Calculated properties

* PdPt2Au2 (Pmmn): r²SCAN mass per unit volume 18.38 g/cc, formation energy with respect to competing phases 38 meV atom⁻¹, cohesive energy (E_coh) 4.46 eV/atom, DOS at EF 1.02 per eV per atom
* RhPt5Ge2 (P2/m): r²SCAN mass per unit volume 16.85 g/cc, formation energy with respect to competing phases 24 meV atom⁻¹, cohesive energy (E_coh) 5.53 eV/atom, DOS at EF 0.64 per eV per atom